Computed values

an O vacancy with added N near the interface of amorphous Al2O3 on amorphous In3GaZn2O8, 6.7 Å into the amorphous In3GaZn2O8 from interface 2 / DFT-r2SCAN (remark: one site in one model; a metastable level in HSE06; the glass itself may hold the carrier; the defect moves or rebonds away from this site; includes a wider rearrangement of the stack; the same calculation in HSE06 missed its lab check) / thermodynamic charge-state transition energy (+3/+2) measured from the valence band top of amorphous In3GaZn2O8: 0.49 eV